{"formula": "tetragonal AgCl5Cs2Pt", "sg": "P4/mmm", "xc": "r2SCAN", "volume [Å³ per atom]": 30.1}
{"formula": "Rb2CrTiCl6", "sg": "C2", "xc": "r2SCAN+U+rVV10", "energy of formation [eV per atom]": -1.92}
{"formula": "Tl2CaO4", "sg": "Fd-3m", "xc": "r2SCAN+rVV10", "shear modulus [GPa]": 27, "Young's modulus [GPa]": 76}
{"formula": "cubic AsIrTe", "sg": "P213", "xc": "r2SCAN+D4", "net moment [μB per atom]": 0.00}